Computed values

TlAlO₂ (Fd3̄m, no. 227) by r2SCAN shifted to the HSE06 gap+SOC -> refractive index at long wavelengths 2.17, electronic permittivity 4.72, refractive index at 589 nm 2.29, Abbe number 13, onset of direct absorption at 1 per μm 3.43 eV, computed onset above band gap 0.63 eV
La2AtBr5 (Pm) by r2SCAN+rVV10 -> electron mass (at 3° from [101]) 21 m_e, electron mass (at 6° from [10−1]) 23 m_e
MgRh₂PtB (P4/mmm, no. 123) by r²SCAN -> states at the Fermi level per eV per atom of its element (Rh 4d) 1.22, states at the Fermi level per eV per atom of its element (Pt 5d) 0.72, states at the Fermi level per eV per atom of its element (B 2p) 0.039
NdCuSe₂ (P2₁/c, no. 14) by HSE (remark: 4f levels left out) -> computed least direct gap 1.61 eV
pinchite (Hg₅O₄Cl₂) by r2SCAN shifted to the HSE06 gap -> refractive index at long wavelengths 2.23, electronic permittivity 4.97, refractive index at 589 nm 2.39, birefringence at long wavelengths 0.078, birefringence at 589 nm 0.033, onset of direct absorption at 1 per μm 2.29 eV
C₂₄H₃₀N₈O₆S₂ (P1̄, no. 2) by r2SCAN+SOC -> valence spin splitting 0.00 meV, valence spin splitting coefficient α 0.00 eV Å, conduction spin splitting 0.00 meV, conduction spin splitting coefficient α 0.00 eV Å
DyNi₄As₂ (P4₂/mnm, no. 136) by r²SCAN -> states at the Fermi level per eV per atom of its element (Dy 5d) 0.51, states at the Fermi level per eV per atom of its element (Ni 3d) 0.88, states at the Fermi level per eV per atom of its element (As 4s) 0.021, states at the Fermi level per eV per atom of its element (As 4p) 0.37
ErIrGa (Pnma, no. 62) by r²SCAN -> electrons per atom (filled shells, Er 5d) 2.1, band centre from the Fermi level (filled shells, Er 5d) -2.86 eV, electrons per atom (filled shells, Ir 5d) 8.1, band centre from the Fermi level (filled shells, Ir 5d) -2.64 eV, electrons per atom (filled shells, Ga 4s) 1.1, band centre from the Fermi level (filled shells, Ga 4s) -7.02 eV
Co₃Ni₃Pt (P6₃/m, no. 176) by r²SCAN -> net magnetic moment 1.20 μB/atom
Ca₂V₂O₇ (P1̄, no. 2) by r²SCAN -> mean Bader basin volume (Ca) 12.0 Å³, mean Bader basin volume (V) 7.2 Å³, mean Bader basin volume (O) 15.2 Å³
Ta₆RhIr (Pm3̄, no. 200) by r²SCAN -> interband ε2 (0.5 eV) 82, interband ε2 (0.75 eV) 69, interband ε2 (1 eV) 52, interband ε2 (1.25 eV) 39, interband ε2 (1.5 eV) 41, interband ε2 (2 eV) 40
Pd₇Ge (Fm3̄m, no. 225) by r²SCAN -> volume 14.8 Å³/atom